DFT results

La2ZnVO6(11-20) surface (R-3), 5.6 Å film / HSE12 / calculated VBM–CBM gap 3.96 eV
Mo2RuCu (P4mm) / DFT (PBEsol) / elastic stiffness coefficient c13 200.1 GPa / elastic stiffness coefficient c33 421.6 GPa / elastic stiffness coefficient c44 47.58 GPa / Poisson's ratio (Hill) 0.390 / isotropic aggregate V_P 5.731 km/s / S-wave velocity of the polycrystalline material 2.438 km/s
rhombohedral BaTiO3 (R3m), Br dopant on an O site (Br_O), 1 in 21 / r2SCAN-L / calculated largest gap near E_F 2.324 eV / calculated highest occupied to lowest unoccupied eigenvalue gap 0.000 eV; vs measured: undoped BaTiO3 (phase not stated): band gap 3.41 eV (polycrystal, thermal gap extrapolated to 0 K from high-temperature redox enthalpies, high-temperature equilibrium conductivity)
Hf3ZnGa3(0 0 1) surface (C2/m), 12.3 Å film / WC (remark: doubtful: it includes the strain energy of another functional's geometry) / specific surface energy 2.16 J/m2